Computed values

We ran BEEF-vdW on a neutral Ni vacancy (site 1 of 2) in tetragonal RuPtNi₂Al₄ in #123 (periodic cell with 32 atoms) and found that its D(E) averaged from about 0.4 eV below to about 0.4 eV above EF is 0.378 states/eV per atom.
When A15 Ta3Au in Pm-3n is calculated with r²SCAN, the D(E) averaged from about 0.4 eV below to about 0.4 eV above EF is 1.075 states/eV per atom.
When a Sn substitutional on In in rhombohedral BaCa₂Mg₂In₂ in #166 (1 out of 8) is calculated with r²SCAN, the D(E) averaged from about 0.4 eV below to about 0.4 eV above EF is 0.449 states/eV per atom.
We ran LDA on C15 ZrFe₂ in #227 and found that its D(E) averaged from about 0.4 eV below to about 0.4 eV above EF is 1.021 states/eV per atom, its spin polarisation near the Fermi level is -15.84 % and its maximum local spin moment is 1.766 μB. Experimentally, it has an ordered moment of 1.56 μB (MgCu2 type, for Fe).